Calculated properties

crystal  symmetry  case  theory  remark  result  measured
hexagonal CdCs6Se4  P63mc  -  DFT (r2SCAN)  -  E_form -1.28 eV per atom  -
rhombohedral Fe7Mn6  R-3m  (0001) face  DFT (r2SCAN)  -  surface energy γ 2.11 J/m²  -
tetragonal Zn2Sc5Sb  I4/mcm  -  r²SCAN+rVV10  -  bulk elastic modulus 79 GPa  -
Sc3Ni2Ir  P4/mmm  (102) surface, no spin  r²SCAN+rVV10  -  electron work function 3.58 eV  -
hexagonal Ir6DyB4  P6/mmm  -  DFT (r2SCAN)  4f levels left out  calculated Eg 0.00 eV  -
monoclinic Al2Cu2SeS3  C2  -  DD-r²SCANH with spin-orbit coupling  -  calculated Eg 3.21 eV  -
SrCu2GeSe4  Ama2  -  hybrid DFT (HSE06)  -  calculated minimum vertical gap between the valence and conduction bands 1.85 eV  -
orthorhombic copper cadmium tin selenide  Pmn21  -  DFT (r2SCAN)  -  calculated Eg 0.00 eV  Cu2CdSnSe4 (tetragonal, I-42m): band gap 0.96 eV
orthorhombic Sc2LaO4  Cmcm  (110) face  r²SCAN+rVV10  -  electron work function 3.22 eV  -
trigonal RhPrI  P-3m1  -  r²SCAN+D4  4f moments left out  total magnetic moment per atom 0.00 μB per atom  -
monoclinic C6H6O8N4F4  P21/c  (11-1) face  r²SCAN+rVV10  -  surface energy γ 0.22 J/m²  -
hexagonal pentaniobium trisilicide  -  -  r²SCAN, harmonic  -  r2SCAN wavenumber of the lowest Γ-point optical phonon (negative when imaginary) 30 cm^-1; frequency of the top phonon branch at Γ at the r2SCAN level, ignoring LO-TO splitting 436 cm^-1; r2SCAN minimum phonon frequency ω_min over cell-doubling modes (< 0 if imaginary) -27 cm^-1; phonon ω_min (r2SCAN, negative if imaginary, else 0) -27 cm^-1; phonon cutoff frequency from r2SCAN 437 cm^-1  -